compound & symmetry & case & functional & remark & result \\
\hline
WFe4 & Fmmm & - & EAM (force field) & - & highest zone-centre vibration of the computed cell 306.2 cm⁻¹ \\
orthorhombic Ge$_{5}$C & Imm2 & - & SevenNet-l3i5 (machine-learned potential) & doubtful: it relaxed to a cell whose proportions differ from the given one's by over 8% & highest zone-centre vibration of the computed cell 506.0 cm⁻¹ \\
CdMg4STe4 & Imm2 & - & r2SCAN meta-GGA & - & highest zone-centre vibration of the computed cell 339.8 cm⁻¹ \\
orthorhombic SrTiO$_{3}$ (strontium titanium oxide) & Imma & - & GGA-PBEsol & - & highest zone-centre vibration of the computed cell 820.8 cm⁻¹ \\
monoclinic LuScTi$_{2}$O$_{7}$ (lutetium scandium titanium oxide) & C2 & - & r2SCAN meta-GGA & - & highest zone-centre vibration of the computed cell 865.9 cm⁻¹; energy of mixing from Lu2Ti2O7 and Sc2Ti2O7 in the C2/m structure 2.226 meV/atom \\
WCo & Pmma & - & MACE-MPA-0 (machine-learned potential) & - & highest zone-centre vibration of the computed cell 214.1 cm⁻¹ \\
monoclinic Sr$_{7}$CaAs$_{4}$ (strontium calcium arsenide) & C2/m & - & r2SCAN meta-GGA & - & highest zone-centre vibration of the computed cell 209.2 cm⁻¹; energy of mixing from Sr2As and Ca2As in the I4/mmm structure -8.464 meV/atom \\
monoclinic Cs$_{4}$Sn$_{4}$BrCl$_{11}$ & Pm & - & GGA-PBEsol & - & highest zone-centre vibration of the computed cell 267.0 cm⁻¹ \\
wurtzite HgTe & - & - & GGA-PBEsol & - & highest zone-centre vibration of the computed cell 142.9 cm⁻¹ \\
hexagonal RbH (rubidium hydride) & P6$_{3}$/mmc & - & GGA-PBEsol & - & highest zone-centre vibration of the computed cell 759.8 cm⁻¹ \\
tetragonal MgK$_{2}$ZnH$_{4}$F$_{2}$ & I4/mmm & - & HSE06 hybrid DFT & - & highest zone-centre vibration of the computed cell 1487 cm⁻¹ \\
monoclinic NbOsRh$_{2}$ intermetallic & C2/m & - & PET-OMAD-S (machine-learned potential) & - & highest zone-centre vibration of the computed cell 222.1 cm⁻¹ \\
orthorhombic FeSbO$_{4}$ & Cmmm & - & SevenNet-l3i5 (machine-learned potential) & - & highest zone-centre vibration of the computed cell 699.7 cm⁻¹ \\
cubic Ga$_{3}$BN$_{4}$ & P-43m & - & r2SCAN meta-GGA & - & highest zone-centre vibration of the computed cell 747.6 cm⁻¹; energy of mixing from BN and GaN in the F-43m structure 205.3 meV/atom \\
Sc2Sn2O7 & C2/m & - & r2SCAN meta-GGA & - & highest zone-centre vibration of the computed cell 969.2 cm⁻¹ \\
cubic AlIn$_{3}$N$_{4}$ (aluminum indium nitride) & P-43m & - & r2SCAN+D4 & - & highest zone-centre vibration of the computed cell 653.4 cm⁻¹; energy of mixing from AlN and InN in the F-43m structure 37.07 meV/atom \\
monoclinic Cs$_{2}$Na$_{3}$LiAsP & Pm & - & PET-OMat-S (machine-learned potential) & - & highest zone-centre vibration of the computed cell 287.1 cm⁻¹; energy of mixing from Cs2Na3LiAs2 and Cs2Na3LiP2 in the Pm structure 2.804 meV/atom \\
monoclinic AgZnInSe$_{3}$ (silver zinc indium selenide) & Cm & - & SevenNet-0+D3(BJ) (machine-learned potential) & - & highest zone-centre vibration of the computed cell 212.8 cm⁻¹ \\
CaZrGeO5 & C2/c & - & HSE06 hybrid DFT & - & highest zone-centre vibration of the computed cell 869.0 cm⁻¹ \\
YSc4InN6 & Pm & - & HSE06 hybrid DFT & - & highest zone-centre vibration of the computed cell 661.6 cm⁻¹; energy of mixing from Sc5InN6 and Y5InN6 in the P2/m structure 27.08 meV/atom \\
orthorhombic Pt$_{2}$SeS & Fmmm & - & PET-MAD-S 1.6 (machine-learned potential) & - & highest zone-centre vibration of the computed cell 407.1 cm⁻¹; energy of mixing from PtS and PtSe in the P42/mmc structure 26.17 meV/atom \\
rhombohedral Ca$_{2}$In$_{4}$S$_{7}$O & R3m & - & r2SCAN meta-GGA & - & highest zone-centre vibration of the computed cell 404.0 cm⁻¹; energy of mixing from CaIn2O4 and CaIn2S4 in the Fd-3m structure 47.35 meV/atom \\
orthorhombic Sr$_{2}$PbO$_{4}$ (strontium lead oxide) & Cmce & at the lattice parameters of Sr$_{2}$SnO$_{4}$ & GGA-PBEsol & - & highest zone-centre vibration of the computed cell 730.3 cm⁻¹ \\
monoclinic BaSr$_{2}$Cu$_{6}$Al$_{3}$ intermetallic & C2/m & - & r2SCAN meta-GGA & - & highest zone-centre vibration of the computed cell 322.6 cm⁻¹; energy of mixing from BaCu2Al and SrCu2Al in the R-3m structure 3.593 meV/atom \\